Calculated properties

Compound	Symmetry	Case	measured	Method	Remark	Result
indium oxide (In₂O₃)	R3̄	+3.6% shear, axes [0001] and [112̄0]	unstrained In2O3 (Ia-3): electron mass 0.3 m_e (density-of-states)	DFT-r2SCAN	-	electron effective mass m* 0.21 mₑ
Ni₃Ta	Pmmn	uniaxially strained by -2.4% along [001]	-	DFT-PBEsol	-	mean density of states in a window of roughly ±0.2 eV centred on EF 0.614 states/eV per atom; strain energy Es 6.438 meV/atom; uniaxial stress (tension positive) -7.165 GPa
alpha-MoSi2	I4/mmm	-0.8% uniaxial strain along [110]	unstrained MoSi2 (I4/mmm): density 6.27 g/cm³; unstrained MoSi2 (tetragonal, I4/mmm): a = 3.2, c = 7.8 Å	DFT-PBE	-	a-axis lattice constant 3.206 Å; c 7.884 Å; mass per unit volume 6.235 g cm⁻³; average nearest-neighbor distance ⟨dNN⟩ 2.603 Å; shortest Si–X distance (X in the first shell) 2.602 Å; maximum first-shell bond length around silicon 2.642 Å
LaNi₂Zn	P6₃/mmc	(101̄0) in-plane biaxial strain of -1.5%	-	MACE-MPA-0 (machine-learned potential)	-	atomic volume 16.3 Å³ per atom
KLaPdO3	C2/m	-1.6% biaxial strain in the (010) plane	-	SevenNet-l3i5 (machine-learned potential)	-	strain energy Es 3.493 meV/atom; mean in-plane normal stress in the tension-positive convention -2.197 GPa
copper(II) selenide (CuSe)	Cmcm	-	-	vdW-DF-C09	-	mean density of states in a window of roughly ±0.4 eV centred on EF 0.392 states/eV per atom
MoN₃W₂	I4/mmm	-	-	DFT-r2SCAN	-	atomic volume 10.3 Å³ per atom
MoReS4	Cm	+1% biaxial strain in the (100) plane, other dimensions held	-	PBE+D3(BJ)	-	mean density of states in a window of roughly ±0.2 eV centred on EF 0.479 states/eV per atom; strain energy Es 2.094 meV/atom; mean in-plane normal stress in the tension-positive convention 1.977 GPa
ordered Cd₀.₅Hg₀.₅Te	P3m1	-	-	PW91	-	shear modulus (VRH average) 13.52 GPa; polycrystalline Young's modulus (Hill) 36.34 GPa; elastic tensor component C11 60.11 GPa; elastic tensor component C12 32.92 GPa; elastic tensor component C13 25.33 GPa
Pt₂Se₆Zr	P3̄m1	+2.4% biaxial strain in (0001), no Poisson relaxation	-	GFN1-xTB (tight binding)	doubtful: it relaxed to a cell whose proportions differ from the given one's by over 8%	mean density of states in a window of roughly ±0.2 eV centred on EF 0.772 states/eV per atom; strain energy Es 11.62 meV/atom; mean in-plane normal stress in the tension-positive convention 3.582 GPa
luzonite Al₀.₂₅Ga₀.₇₅As	P4̄3m	-	-	DFT-PBE	-	K0 63 GPa
RbLi2MnO3	Pmmn	-	-	PBE+U	-	a-axis lattice constant 5.656 Å; lattice parameter b 5.820 Å; c 7.501 Å
ordered In₀.₇₅Ga₀.₂₅Se₀.₇₅S₀.₂₅	P3m1	(0001) in-plane biaxial strain of -4.5%	-	PET-OMat-S+D3(BJ) (machine-learned potential)	-	lowest optical phonon frequency at Γ (imaginary shown as negative) 19.06 cm⁻¹
CoIn₃Mn₂O₉	Cmc2₁	-	-	PBE+U	-	a-axis lattice constant 10.31 Å; lattice parameter b 5.950 Å; c 11.63 Å
C14 Fe₂Hf	-	P = 10 GPa	Fe2Hf (MgZn2 type (C14), P63/mmc) at ambient pressure: a = 4.978, c = 8.137 Å	DFT-PBE	-	a-axis lattice constant 4.842 Å; c 7.889 Å; mass per unit volume 12.04 g cm⁻³; average nearest-neighbor distance ⟨dNN⟩ 2.546 Å; shortest Fe–X distance (X in the first shell) 2.399 Å; maximum first-shell bond length around iron 2.442 Å
ordered Ge₀.₂₅Si₀.₇₅	P2/m	uniaxially strained by +0.5% along [100]	-	GLLB-SC	doubtful	electron effective mass m* 0.27 mₑ